Calculated properties

Formula & Space group & Case & Functional & Remark & Relative formation energy of H (most stable site = 0) under extreme Ni-rich conditions, at which a native defect forms at no energy cost [eV] & Relative formation energy of H (most stable site = 0) under extreme Si-rich conditions, at which a native defect forms at no energy cost [eV] & Relative formation energy of H (most stable site = 0) at chemical potentials midway between the two limits [eV] \\
\hline
nickel monosilicide (NiSi) & Pnma & hydrogen displaced off-center from the silicon lattice site & r2SCAN meta-GGA & not checked against measurements & 0.00 & 1.57 & 0.28 \\